DFT results

- trigonal TaV2Si3C6 in P3m1, #156: GGA-PBE (remark: doubtful: it includes the strain energy of another functional's geometry) formation enthalpy -0.02 eV/atom
- rhombohedral In2GaAlS6 in R3, #146: MACE-MPA-0 (machine-learned potential) cell volume per atom 20.3 Å^3/atom
- Cu2CdSiO4 in P-3m1, on the lattice of Cu2CdGeO4: PBE+D3(BJ) computed energy band gap 0.00 eV
- rock-salt TaC in Fm-3m: PW91 density of states within about 0.2 eV of the Fermi energy 0.323 states/eV per atom, average Fermi velocity 9.389 10⁵ m/s